Computed values

amorphous SiO2 surface at a coverage of 4.1 Si-CH3 groups per nm², C atom (in C5H2F6O2; bonded to H and 2 C) of reacted hexafluoroacetylacetone (enol) (turned into C6H5F6O2 (with CH3 from the slab, on Si)), surface concentration Γ = 0.69 nm⁻² | r2SCAN ΔSCF on r2SCAN+rVV10 geometries (remark: not checked against measurements; one small patch, and a learned potential made the glass; other products may be lower) | C 1s XPS chemical shift with respect to gaseous hfacH (C bonded to H and 2 C): -1.90 eV | initial-state part of the C 1s shift (relative to C bonded to H and 2 C in gaseous Hhfac): -0.94 eV | final-state (screening) part of the C 1s shift (relative to C bonded to H and 2 C in gaseous Hhfac): -0.96 eV